First-principles data

Within PBEsol0, Cs2Na2OIBr (space group I4mm) is found to have a calculated bandgap energy of 3.40 eV.

Within r2SCAN-L, AgInGeSe4 (space group I-4) is found to have a calculated bandgap energy of 1.17 eV. Measurements on AgInGeSe4 (tetragonal) find a band gap of 1.58 eV.

Within WC, RbNaHgF6 (space group P312) (on the lattice of CsNaHgF6) is found to have a calculated bandgap energy of 0.00 eV.

Within HSE12s, BiAg2GaS4 (space group I-4) is found to have a calculated bandgap energy of 2.25 eV.